[HSE06] Fe substituting for Mo adjacent to V_S in free-standing monolayer 2H-MoS₂ (remark: such sites, shapes and spins missed their lab check): Bader net charge on iron in charge state -1 = 0.85 e, μ_spin, net, at charge -2 = 4 μB, shortest Fe–S interatomic distance at charge -2 = 2.30 Å, Bader net charge on iron in charge state -2 = 1.08 e
[r2SCAN+rVV10] zinc-blende InP in F-43m, interstitial Fe: QTAIM charge of the Fe atom with the defect in the +2 charge state = 0.78 e, QTAIM charge of the Fe atom with the defect in the +1 charge state = 0.58 e